First-principles data

crystal & symmetry & functional & result \\
\hline
Cu$_{4}$Mo$_{5}$O$_{17}$ & P-1, No. 2 & r²SCAN+U & bulk modulus 78 GPa \\
Na3SiTe3 & P21/c & HSE06 & calculated band gap 2.72 eV \\